Computed values

| Compound | Space group | Functional | Optical dielectric constant (real part, 633 nm) | Imaginary permittivity ε″ at 633 nm |
|---|---|---|---|---|
| ScZr2SnC | P4/mmm | r2SCAN meta-GGA | 5.6 | 21 |
| Pd4BiAs | P21/m | r2SCAN meta-GGA | -4.3 | 19 |
| TaWS4 | Amm2 | r2SCAN+rVV10 | 9.7 | 0.54 |
| PtCu5Zn6 | Cmmm | r2SCAN meta-GGA | -15 | 3.6 |
| Sr5Al5Ge | P-6m2 | r2SCAN meta-GGA | 0.93 | 21 |
| Sc4P3 | R-3m | r2SCAN meta-GGA | 1.4 | 7.0 |
| HfIrPd2 | P4/mmm | r2SCAN meta-GGA | 19 | 22 |
| Ta4Pd3Te16 | C2/m | r2SCAN+rVV10 | 2.7 | 15 |
| TiTaN | P4/mmm | r2SCAN meta-GGA | 5.7 | 19 |
| NbNiGa | P63/mmc | r2SCAN meta-GGA | 2.0 | 23 |
| Au6ZnGe2 | C2/m | r2SCAN meta-GGA | -16 | 22 |
| parkerite-type Ni3Bi2Se2 | - | r2SCAN meta-GGA | 0.06 | 19 |
| Ca4Zn2In | R-3m | r2SCAN meta-GGA | -7.5 | 7.7 |
| GdMg2Ag | Fm-3m | r2SCAN meta-GGA | 0.68 | 15 |
| Ag2S | P212121 | r2SCAN meta-GGA | 13 | 4.3 |
| InIr4Se8 | F-43m | r2SCAN meta-GGA | 11 | 11 |
| GdScZn4 | P6/mmm | r2SCAN meta-GGA | -5.6 | 13 |
| Ni3Au2Ga8 | Cmmm | r2SCAN meta-GGA | -8.8 | 22 |
| Zr2Rh3In2 | R-3m | r2SCAN meta-GGA | 4.1 | 20 |
| YZr2N3 | I4/mmm | r2SCAN meta-GGA | -7.2 | 1.7 |
| CoPd2Se4 | Imma | r2SCAN meta-GGA | 2.9 | 19 |
| HfCuAl | P-6m2 | r2SCAN meta-GGA | -1.3 | 15 |
| Pd4AgP | C2/c | r2SCAN meta-GGA | -2.0 | 16 |
| SrMg2In | P4/nmm | r2SCAN meta-GGA | -10 | 21 |
| MgGa4Al | P6/mmm | r2SCAN meta-GGA | -49 | 16 |
| La2LuSi2 | P4/mbm | r2SCAN meta-GGA | 5.1 | 17 |
| LaNi5Si3 | Cmcm | r2SCAN meta-GGA | -2.2 | 18 |
| YRhAgIn | F-43m | r2SCAN meta-GGA | -3.8 | 11 |
| Ta2Rh3Pt3 | Pmmm | r2SCAN meta-GGA | 26 | 34 |
| Cu3Ga | P63/mmc | r2SCAN meta-GGA | -12 | 5.0 |
| CrRu2Zn | P4/mmm | r2SCAN meta-GGA | -4.0 | 39 |
| Zr3Ru3Ge2Si | P-62m | r2SCAN meta-GGA | 13 | 26 |